Calculations on FePbGeTaO₆ [F-43m, No. 216] with DFT-PBE (remark: doubtful: the cell and its end members may not have kept one structure) yield an enthalpy of mixing ΔH<sub>mix</sub> from the Fm-3m end members FePb<sub>2</sub>TaO<sub>6</sub> and FeGe<sub>2</sub>TaO<sub>6</sub> of 48.66 meV per atom.